Relaxed structures from a DFT study of MoOCl4 adsorbed on Mo(110) precovered with 5.3 CO per nm²

They can include metastable forms and reference structures, such as a clean host or a free molecule. Learned potentials proposed many of the starting structures, and made any amorphous part.

A slab (C6Cl4Mo65O7), relaxed in rev-vdW-DF2 with the first 32 atoms held:
82
Lattice="10.9074 0 0 -3.6358 10.2836 0 0 0 25" pbc="T T F"
Mo 0 0 6
Mo 2.727 0 6
Mo 5.454 0 6
Mo 8.181 0 6
Mo -0.909 2.571 6
Mo 1.818 2.571 6
Mo 4.545 2.571 6
Mo 7.272 2.571 6
Mo -1.818 5.142 6
Mo 0.909 5.142 6
Mo 3.636 5.142 6
Mo 6.363 5.142 6
Mo -2.727 7.713 6
Mo 0 7.713 6
Mo 2.727 7.713 6
Mo 5.454 7.713 6
Mo 0.909 1.285 8.226
Mo 3.636 1.285 8.226
Mo 6.363 1.285 8.226
Mo 9.089 1.285 8.226
Mo 0 3.856 8.226
Mo 2.727 3.856 8.226
Mo 5.454 3.856 8.226
Mo 8.181 3.856 8.226
Mo -0.909 6.427 8.226
Mo 1.818 6.427 8.226
Mo 4.545 6.427 8.226
Mo 7.272 6.427 8.226
Mo -1.818 8.998 8.226
Mo 0.909 8.998 8.226
Mo 3.636 8.998 8.226
Mo 6.363 8.998 8.226
Mo 2.725 0.012 10.435
Mo -0.886 2.592 10.438
Mo 1.823 2.553 10.441
Mo 4.522 2.581 10.445
Mo 3.651 5.147 10.412
Mo 6.367 5.124 10.433
Mo 4.53 10.259 10.416
Mo -0.002 0.014 10.51
Mo 5.443 0.022 10.457
Mo 7.282 2.553 10.49
Mo 9.067 5.138 10.499
Mo 0.911 5.154 10.504
Mo -2.717 7.692 10.48
Mo -0.007 7.729 10.487
Mo 2.705 7.715 10.463
Mo 5.461 7.713 10.456
Mo 6.368 1.311 12.607
Mo 0.047 3.798 12.614
Mo 1.881 6.4 12.635
Mo 4.529 6.438 12.614
Mo 7.218 6.381 12.629
Mo 6.354 8.944 12.622
Mo 3.621 9.037 12.571
Mo 0.903 1.237 12.702
Mo 3.658 1.254 12.674
Mo 2.724 3.84 12.748
Mo 5.465 3.848 12.66
Mo 8.225 3.895 12.696
Mo -1.822 9.045 12.672
Mo 0.879 8.976 12.654
Mo 9.078 1.295 12.771
Mo -0.931 6.467 12.794
O 8.522 5.527 14.025
C 8.187 0.137 14.172
C 9.87 2.507 14.206
C 3.253 5.201 14.259
C 4.503 0.575 14.394
C 2.505 2.777 14.463
C 6.233 3.33 14.463
Cl 0.757 7.319 14.59
Mo -2.578 7.598 14.626
Cl 5.911 7.283 14.717
Cl -2.465 10.091 14.937
O 4.107 9.861 15.138
O -0.708 3.07 15.21
O 3.413 5.49 15.399
O 4.829 0.359 15.498
O 2.382 2.514 15.597
O 6.576 3.116 15.557
Cl -1.739 7.269 16.748

A slab (C6Cl4Mo65O7), relaxed in rev-vdW-DF2 with the first 32 atoms held:
82
Lattice="10.9074 0 0 -3.6358 10.2836 0 0 0 25" pbc="T T F"
Mo 0 0 6
Mo 2.727 0 6
Mo 5.454 0 6
Mo 8.181 0 6
Mo -0.909 2.571 6
Mo 1.818 2.571 6
Mo 4.545 2.571 6
Mo 7.272 2.571 6
Mo -1.818 5.142 6
Mo 0.909 5.142 6
Mo 3.636 5.142 6
Mo 6.363 5.142 6
Mo -2.727 7.713 6
Mo 0 7.713 6
Mo 2.727 7.713 6
Mo 5.454 7.713 6
Mo 0.909 1.285 8.226
Mo 3.636 1.285 8.226
Mo 6.363 1.285 8.226
Mo 9.089 1.285 8.226
Mo 0 3.856 8.226
Mo 2.727 3.856 8.226
Mo 5.454 3.856 8.226
Mo 8.181 3.856 8.226
Mo -0.909 6.427 8.226
Mo 1.818 6.427 8.226
Mo 4.545 6.427 8.226
Mo 7.272 6.427 8.226
Mo -1.818 8.998 8.226
Mo 0.909 8.998 8.226
Mo 3.636 8.998 8.226
Mo 6.363 8.998 8.226
Mo 2.725 0.012 10.435
Mo -0.885 2.593 10.438
Mo 1.824 2.553 10.442
Mo 4.522 2.581 10.445
Mo 3.651 5.147 10.413
Mo 6.367 5.124 10.432
Mo 4.53 10.259 10.416
Mo -0.002 0.014 10.51
Mo 5.443 0.022 10.457
Mo 7.283 2.553 10.49
Mo 9.067 5.138 10.499
Mo 0.911 5.154 10.503
Mo -2.716 7.692 10.479
Mo -0.007 7.729 10.487
Mo 2.706 7.715 10.463
Mo 5.462 7.713 10.456
Mo 6.368 1.311 12.607
Mo 0.047 3.798 12.614
Mo 1.882 6.4 12.636
Mo 4.529 6.437 12.615
Mo 7.219 6.382 12.628
Mo 6.354 8.944 12.621
Mo 3.622 9.038 12.571
Mo 0.903 1.237 12.701
Mo 3.659 1.255 12.674
Mo 2.723 3.839 12.748
Mo 5.466 3.849 12.659
Mo 8.225 3.895 12.697
Mo -1.822 9.046 12.671
Mo 0.88 8.976 12.654
Mo 9.079 1.296 12.772
Mo -0.931 6.468 12.794
O 8.522 5.529 14.026
C 8.188 0.137 14.172
C 9.875 2.505 14.206
C 3.247 5.22 14.254
C 4.508 0.57 14.39
C 2.533 2.784 14.471
C 6.229 3.333 14.464
Cl 0.755 7.319 14.59
Mo -2.578 7.6 14.626
Cl 5.911 7.282 14.716
Cl -2.46 10.097 14.935
O 4.11 9.86 15.139
O -0.7 3.068 15.209
O 3.405 5.498 15.398
O 4.836 0.353 15.494
O 2.42 2.52 15.605
O 6.569 3.118 15.559
Cl -1.741 7.276 16.749

A slab (C6Cl4Mo65O7), relaxed in rev-vdW-DF2 with the first 32 atoms held:
82
Lattice="10.9074 0 0 -3.6358 10.2836 0 0 0 25" pbc="T T F"
Mo 0 0 6
Mo 2.727 0 6
Mo 5.454 0 6
Mo 8.181 0 6
Mo -0.909 2.571 6
Mo 1.818 2.571 6
Mo 4.545 2.571 6
Mo 7.272 2.571 6
Mo -1.818 5.142 6
Mo 0.909 5.142 6
Mo 3.636 5.142 6
Mo 6.363 5.142 6
Mo -2.727 7.713 6
Mo 0 7.713 6
Mo 2.727 7.713 6
Mo 5.454 7.713 6
Mo 0.909 1.285 8.226
Mo 3.636 1.285 8.226
Mo 6.363 1.285 8.226
Mo 9.089 1.285 8.226
Mo 0 3.856 8.226
Mo 2.727 3.856 8.226
Mo 5.454 3.856 8.226
Mo 8.181 3.856 8.226
Mo -0.909 6.427 8.226
Mo 1.818 6.427 8.226
Mo 4.545 6.427 8.226
Mo 7.272 6.427 8.226
Mo -1.818 8.998 8.226
Mo 0.909 8.998 8.226
Mo 3.636 8.998 8.226
Mo 6.363 8.998 8.226
Mo 8.197 0 10.437
Mo 10.9 0.012 10.44
Mo 6.418 5.145 10.447
Mo 0.871 5.16 10.421
Mo 2.696 7.709 10.419
Mo 5.458 7.705 10.444
Mo 1.823 10.267 10.415
Mo 4.545 2.548 10.475
Mo 1.83 2.591 10.472
Mo 7.28 2.585 10.479
Mo 9.969 2.556 10.488
Mo -1.815 5.132 10.461
Mo 3.62 5.154 10.469
Mo -2.713 7.724 10.48
Mo 0.004 7.7 10.457
Mo -0.903 10.274 10.504
Mo 6.387 1.173 12.595
Mo 2.683 3.905 12.612
Mo 5.434 3.896 12.594
Mo 4.547 6.44 12.582
Mo 7.229 6.373 12.638
Mo -1.79 9.033 12.61
Mo 3.709 8.978 12.623
Mo 0.899 1.292 12.691
Mo 9.11 1.257 12.671
Mo 3.635 1.351 12.737
Mo 0.02 3.912 12.659
Mo -0.91 6.412 12.658
Mo 1.859 6.456 12.702
Mo 6.378 8.989 12.681
Mo 8.153 3.796 12.847
Mo 0.879 8.973 12.772
O 4.031 3.07 13.909
C 0.105 7.709 14.134
C 2.882 6.057 14.402
C 7.239 8.384 14.412
C 1.591 0.721 14.502
C 0.684 3.663 14.57
C 4.183 9.113 14.598
Cl 4.977 0.487 14.71
Mo 6.254 2.718 14.675
Cl 8.664 2.269 14.938
Cl 7.29 5.051 14.856
O -0.535 7.006 14.917
O 3.398 5.898 15.443
O 7.584 8.183 15.512
O 1.871 0.463 15.605
O 0.977 3.614 15.692
O 4.341 9.181 15.746
Cl 5.464 3.026 16.847

A slab (C6Cl4Mo65O7), relaxed in rev-vdW-DF2 with the first 32 atoms held:
82
Lattice="10.9074 0 0 -3.6358 10.2836 0 0 0 25" pbc="T T F"
Mo 0 0 6
Mo 2.727 0 6
Mo 5.454 0 6
Mo 8.181 0 6
Mo -0.909 2.571 6
Mo 1.818 2.571 6
Mo 4.545 2.571 6
Mo 7.272 2.571 6
Mo -1.818 5.142 6
Mo 0.909 5.142 6
Mo 3.636 5.142 6
Mo 6.363 5.142 6
Mo -2.727 7.713 6
Mo 0 7.713 6
Mo 2.727 7.713 6
Mo 5.454 7.713 6
Mo 0.909 1.285 8.226
Mo 3.636 1.285 8.226
Mo 6.363 1.285 8.226
Mo 9.089 1.285 8.226
Mo 0 3.856 8.226
Mo 2.727 3.856 8.226
Mo 5.454 3.856 8.226
Mo 8.181 3.856 8.226
Mo -0.909 6.427 8.226
Mo 1.818 6.427 8.226
Mo 4.545 6.427 8.226
Mo 7.272 6.427 8.226
Mo -1.818 8.998 8.226
Mo 0.909 8.998 8.226
Mo 3.636 8.998 8.226
Mo 6.363 8.998 8.226
Mo 2.728 0.01 10.437
Mo -0.888 2.589 10.431
Mo 4.542 2.557 10.41
Mo 6.365 5.131 10.415
Mo 4.528 10.26 10.419
Mo -0.007 0.017 10.517
Mo 5.441 0.024 10.463
Mo 7.29 2.549 10.482
Mo 1.84 2.565 10.463
Mo 3.627 5.139 10.457
Mo 9.065 5.136 10.493
Mo 0.889 5.171 10.476
Mo -2.713 7.693 10.478
Mo -0.003 7.722 10.487
Mo 2.709 7.721 10.466
Mo 5.462 7.707 10.457
Mo 6.376 1.309 12.619
Mo 0.057 3.796 12.584
Mo 5.478 3.849 12.601
Mo 2.739 3.863 12.61
Mo 7.216 6.371 12.619
Mo 4.538 6.463 12.639
Mo 3.637 9.044 12.575
Mo 6.372 8.953 12.615
Mo 0.892 1.24 12.708
Mo 3.656 1.303 12.731
Mo 8.214 3.885 12.696
Mo 1.88 6.387 12.735
Mo -1.822 9.043 12.674
Mo 0.865 8.983 12.661
Mo 9.077 1.31 12.783
Mo -0.938 6.47 12.786
O 8.519 5.499 14.014
C 8.231 0.122 14.194
C 9.933 2.514 14.178
C 4.689 0.446 14.312
C 3.021 5.588 14.289
C 2.819 2.214 14.369
C 5.963 3.573 14.559
Cl 0.658 7.359 14.62
Mo -2.597 7.559 14.623
Cl 5.907 7.163 14.753
Cl -2.593 10.03 14.951
O -0.564 3.135 15.123
O 4.219 9.842 15.182
O 5.023 0.28 15.431
O 3.292 5.396 15.422
O 2.538 2.497 15.471
O 6.194 3.449 15.688
Cl -1.865 7.202 16.787

A slab (C6Cl4Mo65O7), relaxed in rev-vdW-DF2 with the first 32 atoms held:
82
Lattice="10.9074 0 0 -3.6358 10.2836 0 0 0 25" pbc="T T F"
Mo 0 0 6
Mo 2.727 0 6
Mo 5.454 0 6
Mo 8.181 0 6
Mo -0.909 2.571 6
Mo 1.818 2.571 6
Mo 4.545 2.571 6
Mo 7.272 2.571 6
Mo -1.818 5.142 6
Mo 0.909 5.142 6
Mo 3.636 5.142 6
Mo 6.363 5.142 6
Mo -2.727 7.713 6
Mo 0 7.713 6
Mo 2.727 7.713 6
Mo 5.454 7.713 6
Mo 0.909 1.285 8.226
Mo 3.636 1.285 8.226
Mo 6.363 1.285 8.226
Mo 9.089 1.285 8.226
Mo 0 3.856 8.226
Mo 2.727 3.856 8.226
Mo 5.454 3.856 8.226
Mo 8.181 3.856 8.226
Mo -0.909 6.427 8.226
Mo 1.818 6.427 8.226
Mo 4.545 6.427 8.226
Mo 7.272 6.427 8.226
Mo -1.818 8.998 8.226
Mo 0.909 8.998 8.226
Mo 3.636 8.998 8.226
Mo 6.363 8.998 8.226
Mo 5.453 0.005 10.441
Mo 8.194 0.028 10.422
Mo 1.827 2.556 10.442
Mo 4.55 2.57 10.424
Mo 7.287 2.576 10.443
Mo 6.361 5.132 10.421
Mo -0.909 10.279 10.423
Mo -0.898 2.572 10.465
Mo 3.638 5.139 10.45
Mo 9.083 5.135 10.505
Mo 0.927 5.17 10.453
Mo -2.716 7.715 10.493
Mo -0.009 7.733 10.471
Mo 2.726 7.714 10.453
Mo 5.438 7.704 10.466
Mo -3.631 10.274 10.506
Mo 3.63 1.268 12.633
Mo 9.042 1.32 12.645
Mo 5.455 3.819 12.61
Mo 1.817 6.375 12.608
Mo 7.167 6.385 12.612
Mo 3.596 8.945 12.632
Mo 0.877 8.962 12.636
Mo 0.936 1.258 12.654
Mo 6.356 1.259 12.688
Mo 0.048 3.733 12.67
Mo 2.751 3.836 12.707
Mo 8.204 3.889 12.7
Mo -0.95 6.42 12.745
Mo 4.571 6.438 12.679
Mo -1.771 9.032 12.703
Mo 6.423 9.016 12.682
O 8.508 5.519 13.998
C -0.921 2.756 14.116
C 2.994 7.802 14.184
C 6.87 0.497 14.51
C 1.973 4.332 14.518
C 5.867 3.42 14.573
Mo 8.206 7.518 14.631
C 3.488 1.409 14.665
Cl -0.263 8.108 14.792
Cl -3.229 9.969 14.763
O 9.412 2.025 14.918
Cl 5.867 6.684 14.896
O 2.679 7.323 15.231
O 7.025 0.268 15.64
O 1.686 4.507 15.632
O 6.061 3.308 15.71
O 3.412 1.432 15.818
Cl -2.549 7.224 16.951

A slab (C6Cl4Mo65O7), relaxed in rev-vdW-DF2 with the first 32 atoms held:
82
Lattice="10.9074 0 0 -3.6358 10.2836 0 0 0 25" pbc="T T F"
Mo 0 0 6
Mo 2.727 0 6
Mo 5.454 0 6
Mo 8.181 0 6
Mo -0.909 2.571 6
Mo 1.818 2.571 6
Mo 4.545 2.571 6
Mo 7.272 2.571 6
Mo -1.818 5.142 6
Mo 0.909 5.142 6
Mo 3.636 5.142 6
Mo 6.363 5.142 6
Mo -2.727 7.713 6
Mo 0 7.713 6
Mo 2.727 7.713 6
Mo 5.454 7.713 6
Mo 0.909 1.285 8.226
Mo 3.636 1.285 8.226
Mo 6.363 1.285 8.226
Mo 9.089 1.285 8.226
Mo 0 3.856 8.226
Mo 2.727 3.856 8.226
Mo 5.454 3.856 8.226
Mo 8.181 3.856 8.226
Mo -0.909 6.427 8.226
Mo 1.818 6.427 8.226
Mo 4.545 6.427 8.226
Mo 7.272 6.427 8.226
Mo -1.818 8.998 8.226
Mo 0.909 8.998 8.226
Mo 3.636 8.998 8.226
Mo 6.363 8.998 8.226
Mo 2.73 0.009 10.433
Mo -0.894 2.594 10.419
Mo 4.543 2.556 10.409
Mo 6.363 5.135 10.414
Mo 4.539 10.253 10.433
Mo 5.444 0.023 10.466
Mo 10.893 0.008 10.515
Mo 1.837 2.562 10.459
Mo 7.286 2.551 10.476
Mo 3.624 5.133 10.459
Mo 9.063 5.142 10.49
Mo 0.891 5.173 10.472
Mo -2.719 7.711 10.5
Mo 0.002 7.723 10.486
Mo 2.714 7.721 10.469
Mo 5.457 7.691 10.455
Mo 6.371 1.304 12.622
Mo 0.049 3.813 12.573
Mo 5.466 3.834 12.594
Mo 2.743 3.852 12.61
Mo 7.201 6.363 12.612
Mo 4.542 6.483 12.648
Mo 3.667 9.044 12.577
Mo 0.895 1.286 12.654
Mo 3.652 1.282 12.746
Mo 8.206 3.892 12.685
Mo 1.89 6.379 12.737
Mo -1.793 9.033 12.675
Mo 0.865 8.968 12.66
Mo 6.442 9.031 12.713
Mo 9.051 1.353 12.767
Mo -0.943 6.489 12.793
O 8.523 5.479 14.01
C 8.19 0.17 14.195
C 9.925 2.534 14.164
C 4.699 0.443 14.323
C 2.971 5.522 14.292
C 2.696 2.1 14.356
C 5.97 3.479 14.536
Cl 0.675 7.346 14.62
Mo -2.645 7.51 14.617
Cl 5.876 6.922 14.822
Cl -3.085 9.923 14.786
O -0.572 3.171 15.1
O 4.243 9.931 15.226
O 5.021 0.264 15.442
O 3.247 5.295 15.418
O 2.355 2.351 15.451
O 6.219 3.311 15.656
Cl -1.854 7.244 16.77
